Computed values

Task: estimate the r2SCAN meta-GGA result for Au2GaGe3As [Pmma].
Answer: ΔHf -0.07 eV/atom

Q: What does HSE06 hybrid DFT give for AgCuZnSiS4 [I-4]?
A: The calculated E_gap is 2.87 eV.

Task: estimate the r2SCAN meta-GGA result for K2LiTi4Si8O24 [P-1].
Answer: ρ_calc 3.13 g cm⁻³, energy above the convex hull of competing phases 15 meV atom⁻¹ and atomization energy per atom 6.26 eV/atom

Task: estimate the r2SCAN+rVV10 result for Mg10Sb2Te7 [R-3m].
Answer: shear modulus μ 24 GPa and modulus of elasticity in tension 61 GPa

Task: estimate the r2SCAN meta-GGA result for CsLiCa2Re2O10 [Cmcm].
Answer: V/N 16.4 A^3/atom

Task: estimate the r2SCAN meta-GGA result for the (010) surface of Ca2PbY2O4(BO3)2 [P21/c].
Answer: surface energy 0.89 J m⁻²

Task: estimate the r2SCAN meta-GGA result for the (11-20) surface of La3InN2 [P63/mmc].
Answer: surface energy 0.71 J m⁻²

Task: estimate the r2SCAN meta-GGA result for K3GaWN4 [Pnna].
Answer: V/N 18.7 A^3/atom

Task: estimate the r2SCAN meta-GGA result for Li19Zr9CN17 [Cm].
Answer: V/N 10.0 A^3/atom

Task: estimate the r2SCAN meta-GGA result for the (100) surface of Sc2Ga4O9 [C2/m].
Answer: surface energy 0.67 J m⁻²

Task: estimate the r2SCAN meta-GGA result for a neutral vacancy on the aluminum sublattice in Sc3AlN2 [P6_3/mmc].
Answer: change in net spin moment caused by a single vacancy 0.76 μB

Q: What does r2SCAN meta-GGA give for InZr4N5 [R-3m]?
A: The ΔHf is -1.59 eV/atom.